Simulation summary

LDA run on Cr4GaTe4Se4 (F-43m), keeping the Mo4GaTe4Se4 lattice finished: calculated energy gap = 0.00 eV
r²SCAN run on Ta4Al23 (P63/mmc) finished: calculated energy gap = 0.00 eV
WC run on strontium stannate (SrSnO3) (Imma), uniaxial [010] strain of +3.6% finished: calculated energy gap = 1.64 eV [experiment: unstrained SrSnO3 (Pnma): band gap 4.16 eV]
HSE06+D3(BJ) run on Ta3ReS6Se2 (Imm2), biaxial ε∥ = -3%, (010) plane finished: calculated energy gap = 0.00 eV
GGA-PBEsol run on ErLi2Au3 (P4/mmm) (remark: not the ground state) finished: calculated energy gap = 0.00 eV
LDA run on Ir7Pt (Fmm2), +3% [001] uniaxial strain, lateral dimensions fixed finished: calculated energy gap = 0.00 eV
SCAN0 run on B8 magnesium telluride, uniaxial [1-100] strain of +0.5% finished: calculated energy gap = 2.45 eV [experiment: unstrained MgTe (phase not stated): band gap 3.49 eV]
rMS-RPBEl run on Bi2SO5 (P1), at a pressure of 7.5 GPa finished: calculated energy gap = 2.14 eV
LDA run on NbTiS2Se2 (R3m), at a pressure of 3 GPa finished: calculated energy gap = 0.00 eV
MS2 run on LiLa2NbO6 (P21/c), uniaxial [001] strain of -0.5% finished: calculated energy gap = 3.74 eV
r²SCAN run on GaAl4N5 (Imm2) finished: calculated energy gap = 3.73 eV
r²SCAN run on Cs2H2Te (C2/c) finished: calculated energy gap = 3.10 eV
HSE run on YAu2Al (Fm-3m) finished: calculated energy gap = 0.00 eV
MS-PBEl run on PtSnMoSe6 (P3m1) finished: calculated energy gap = 0.00 eV
BLYP run on La2Mo2Al2C (C2/m), on the lattice of La2Fe2Al2C finished: calculated energy gap = 0.00 eV
HSE06+D3(BJ) run on C10H24N2O4 (C2/m) finished: calculated energy gap = 5.31 eV
v2-sregTM run on ScGe3BiTe6 (R3m), at a pressure of 6 GPa finished: calculated energy gap = 0.00 eV
r2SCANh run on hcp argon (P63/mmc) finished: calculated energy gap = 10.29 eV [experiment: Ar (fcc, Fm-3m): band gap 14.19 eV]
HSE run on EuCo4P3 (P4/mmm), biaxial ε∥ = -1%, (001) plane finished: calculated energy gap = 0.00 eV
HSE06@PBE run on Tl3AsSe3 (R3m), +1.5% uniaxial strain along [1-100] finished: calculated energy gap = 0.85 eV [experiment: unstrained Tl3AsSe3 (R3m): band gap 1.3 eV]
HSE run on In2Al5P7 (R3m) finished: calculated energy gap = 1.86 eV
HSE run on Hf2SnSe6 (C2/m), +5.4% shear deformation between [010] and [100] finished: calculated energy gap = 0.85 eV
HSE run on monoclinic Nb6C5 (C2/m) finished: calculated energy gap = 0.00 eV [experiment: Nb6C5 (phase not stated): band gap 0 eV (a metal, no gap)]
DD-r2SCANH run on chloroform (CHCl3) (P63), at a pressure of 3 GPa finished: calculated energy gap = 8.40 eV